{"formula": "Na5Sm4Si4O16F", "sg": "I-4", "xc": "r²SCAN", "C16 [GPa]": -2.4}
{"formula": "C4H12Br4Se2Te", "sg": "P21/c, No. 14", "xc": "r²SCAN+rVV10", "C11 [GPa]": 14.1, "C12 [GPa]": 11.8, "C13 [GPa]": 5.4, "C22 [GPa]": 20.7, "C23 [GPa]": 8.9, "C33 [GPa]": 19.5}